Calculated properties

r2SCAN+rVV10 run on TlLaTeSe (P3m1), (0001) surface, another cut finished: specific surface energy = 0.41 J/m2
DFT-PBE run on (130)-oriented orthorhombic Lu2YON2 surface (Immm, No. 71) finished: specific surface energy = 1.12 J/m2
r2SCAN+rVV10 run on Os2TlP2 (I4/mmm), (001) surface, another cut finished: specific surface energy = 0.39 J/m2
r2SCAN+rVV10 run on (331)-oriented cubic BaSrPtSb surface (F-43m, No. 216) finished: specific surface energy = 0.35 J/m2
DFT-PBE run on (100)-oriented Cr3Si-type Mo3Al surface finished: specific surface energy = 2.75 J/m2
DFT-r2SCAN run on (11-1)-oriented monoclinic Ba2Pd2Pb surface (C2/c, No. 15) finished: specific surface energy = 0.58 J/m2
r2SCAN+rVV10 run on (111)-oriented cubic KLaPt4 surface (F-43m, No. 216) finished: specific surface energy = 1.28 J/m2
DFT-r2SCAN run on (10-11)-oriented trigonal Ag11Sb surface (P-3m1, No. 164) finished: specific surface energy = 0.83 J/m2
r2SCAN+rVV10 run on (0001)-oriented rhombohedral Cs2Zn8O9 surface (R-3m, No. 166) finished: specific surface energy = 0.43 J/m2
DFT-r2SCAN run on Ba4Pd9Ag4H2 (R-3m), (0001) surface finished: specific surface energy = 0.33 J/m2
DFT-PBE run on (10-11)-oriented hexagonal LaAuSi surface (P63/mmc, No. 194) finished: specific surface energy = 1.15 J/m2
DFT-r2SCAN run on (118)-oriented tetragonal CuZnS2 surface (P-4m2, No. 115) finished: specific surface energy = 0.55 J/m2
DFT-r2SCAN run on (100)-oriented half-Heusler LaAuPb surface finished: specific surface energy = 0.90 J/m2
DFT-r2SCAN run on (331)-oriented fcc copper surface finished: specific surface energy = 1.80 J/m2 [measured: Cu (Fm-3m): mean surface energy 1.67 J/m²]
DFT-r2SCAN run on (110)-oriented cubic ZrCu2Zn surface (Fm-3m, No. 225) finished: specific surface energy = 1.82 J/m2
r2SCAN+rVV10 run on (0001)-oriented rhombohedral TlPd2Te3 surface (R-3m, No. 166) finished: specific surface energy = 0.22 J/m2
DFT-r2SCAN run on (110)-oriented cubic LaRhSi surface (P213, No. 198) finished: specific surface energy = 1.35 J/m2
DFT-PBE run on (100)-oriented antiperovskite Ca3SnO surface (Pm-3m, No. 221) finished: specific surface energy = 0.93 J/m2
DFT-PBE run on (011)-oriented orthorhombic Th3CN2 surface (Immm, No. 71) finished: specific surface energy = 1.28 J/m2
DFT-r2SCAN run on (112)-oriented tetragonal zirconium trialuminide surface finished: specific surface energy = 1.70 J/m2
DFT-r2SCAN run on (010)-oriented orthorhombic KNb2Se4 surface (Pmm2, No. 25) finished: specific surface energy = 0.33 J/m2
DFT-r2SCAN run on (001)-oriented orthorhombic AcNiGe2 surface (Pmmn, No. 59), spin-restricted finished: specific surface energy = 1.03 J/m2
r2SCAN+rVV10 run on (001)-oriented tetragonal BaRhIrSb2 surface (I-4m2, No. 119), different surface termination finished: specific surface energy = 0.78 J/m2
r2SCAN+rVV10 run on (100)-oriented orthorhombic AcSBr surface (Pbca, No. 61) finished: specific surface energy = 0.42 J/m2